Calculations on Ag2Ge2RuS5 [P1] with r2SCAN+rVV10 yield a ρ of 5.27 g/cm^3, a formation energy with respect to competing phases of 77 meV atom⁻¹, a cohesive energy of 3.98 eV/atom and a D(EF) of 0.08 per eV per atom.
With r²SCAN, we obtain for FeIr [Pm-3m] a ρ of 15.41 g/cm^3, a cohesive energy of 6.09 eV/atom and a D(EF) of 0.24 per eV per atom.
Calculations on BaNiInO4 [P21] with r2SCAN+U yield a ρ of 5.12 g/cm^3 and a formation energy with respect to competing phases of 235 meV atom⁻¹.
With r2SCAN+rVV10, we obtain for ScSnSbS5 [P21/m] a ρ of 3.86 g/cm^3, a formation energy with respect to competing phases of 27 meV atom⁻¹ and a cohesive energy of 4.19 eV/atom.
Calculations on ScZn2Ga [Pnma] with r²SCAN yield a ρ of 6.22 g/cm^3, a formation energy with respect to competing phases of 24 meV atom⁻¹, a cohesive energy of 2.90 eV/atom and a D(EF) of 0.22 per eV per atom.
Calculations on ordered Ge0.25Si0.75 [R-3] with r²SCAN yield a ρ of 3.44 g/cm^3, a formation energy with respect to competing phases of 190 meV atom⁻¹, a cohesive energy of 4.28 eV/atom and a D(EF) of 0.06 per eV per atom.
With r²SCAN, we obtain for Cd3MnFe4Ga4S16 [P-42m] a ρ of 3.78 g/cm^3, a formation energy with respect to competing phases of 39 meV atom⁻¹ and a cohesive energy of 3.71 eV/atom.
Calculations on IrSe3 (iridium triselenide) [P-1] (spin-restricted) with r2SCAN+rVV10 yield a ρ of 8.92 g/cm^3, a cohesive energy of 4.27 eV/atom and a D(EF) of 0.192 per eV per atom.
Calculations on Sc2V5Co6Sn2Sb5 [I-4m2] with r²SCAN yield a ρ of 7.39 g/cm^3, a formation energy with respect to competing phases of 36 meV atom⁻¹, a cohesive energy of 4.29 eV/atom and a D(EF) of 0.34 per eV per atom.
Calculations on In2O (indium suboxide) [Cmcm] with r²SCAN yield a ρ of 6.39 g/cm^3, a cohesive energy of 3.56 eV/atom and a D(EF) of 0.17 per eV per atom. Experimentally, In2O (phase not stated) has a density of 6.99 g/cm³.
With r2SCAN+rVV10, we obtain for ZnAl2Te4 (zinc aluminum telluride) [P2] a ρ of 4.88 g/cm^3 and a cohesive energy of 3.22 eV/atom. In the lab, ZnAl2Te4 (defect chalcopyrite, I-4) shows a density of 4.95 g/cm³ (structure assignment uncertain).
With r2SCAN+rVV10, we obtain for Zn2SnO3(CO3) [C2/m] a ρ of 5.37 g/cm^3, a formation energy with respect to competing phases of 104 meV atom⁻¹ and a cohesive energy of 4.79 eV/atom.
Calculations on CaMgCu2As2 [P-3m1] with r²SCAN yield a ρ of 5.24 g/cm^3, a formation energy with respect to competing phases of 43 meV atom⁻¹ and a cohesive energy of 3.57 eV/atom.
Calculations on Sm2Pt9Al14 [I4/mmm] with GGA-PBEsol yield a ρ of 9.21 g/cm^3, a formation energy with respect to competing phases of 63 meV atom⁻¹ and a D(EF) of 0.49 per eV per atom.
With r²SCAN, we obtain for Ta4Zn3 [Pnma] (spin-restricted) a ρ of 13.71 g/cm^3, a cohesive energy of 5.27 eV/atom and a D(EF) of 0.556 per eV per atom.
With r²SCAN, we obtain for HoNiPb5 [Pm] a ρ of 11.02 g/cm^3, a formation energy with respect to competing phases of 30 meV atom⁻¹ and a D(EF) of 0.51 per eV per atom.
Calculations on Rb2CuVO4 [Pnma] with r²SCAN yield a ρ of 3.87 g/cm^3, a formation energy with respect to competing phases of 36 meV atom⁻¹ and a cohesive energy of 4.74 eV/atom.
Calculations on Na3AgCd2Bi2O [Immm] with r²SCAN yield a ρ of 6.80 g/cm^3, a formation energy with respect to competing phases of 117 meV atom⁻¹, a cohesive energy of 2.25 eV/atom and a D(EF) of 0.06 per eV per atom.
With r²SCAN, we obtain for Fe3Ru4Ga [Im-3m] a ρ of 10.19 g/cm^3, a formation energy with respect to competing phases of 34 meV atom⁻¹, a cohesive energy of 5.33 eV/atom and a D(EF) of 0.63 per eV per atom.
With r2SCAN+rVV10, we obtain for PbTiO4 [Pc] a ρ of 7.55 g/cm^3, a formation energy with respect to competing phases of 7 meV atom⁻¹ and a cohesive energy of 5.43 eV/atom.
Calculations on TiRu3O8 [Immm] with r²SCAN yield a ρ of 6.28 g/cm^3, a formation energy with respect to competing phases of 43 meV atom⁻¹, a cohesive energy of 5.54 eV/atom and a D(EF) of 0.21 per eV per atom.
Calculations on Ca3As2 (calcium arsenide) [R-3c] with r²SCAN yield a ρ of 2.89 g/cm^3 and a cohesive energy of 3.73 eV/atom. Measurements on Ca3As2 (phase not stated) find a density of 3.031 g/cm³ (298 K).
With r²SCAN, we obtain for Ba3RhSe5 [P63/mcm] a ρ of 5.96 g/cm^3, a formation energy with respect to competing phases of 124 meV atom⁻¹, a cohesive energy of 4.33 eV/atom and a D(EF) of 0.07 per eV per atom.
With r2SCAN+rVV10, we obtain for Sr2SeI2 [R-3m] a ρ of 4.38 g/cm^3, a formation energy with respect to competing phases of 23 meV atom⁻¹ and a cohesive energy of 4.00 eV/atom.